Simulation summary

a mean-field microkinetic model on r²SCAN+rVV10//rev-vdW-DF2 (worse than guessing on published processes) run on thermal ALD of RuAl on Al-terminated RuAl(100) from Ru(acac)2(CO)2, then Al(C2H5)3, doses: 10 Pa for 2 s then 100 Pa for 10 s, with 5 s purges, acac: acetylacetonate (remark: this model missed its lab check; the precursor already loosens a ligand as it lands; the model has no sink for the precursor's carbon, so any that stays limits growth; the cycles deposit an excess of the co-reactant's metal, with solid Al2O3 favoured; the co-reactant alone keeps depositing its own metal; not yet steady) finished: net Al growth per cycle (400 °C) = 5.0 atoms/nm²